{"compound": "Cl substituting for Cu at the (112)[1-10] symmetric tilt grain boundary in θ-CuAl2", "system": "1.21 solute atoms per nm²", "method": "RPBE", "remark": "not checked against measurements; may include another fault beside the boundary; a lower structure may exist", "energy of segregation from the same kind of site in bulk CuAl2 to the most stable site (negative if bound) [eV]": -1.33}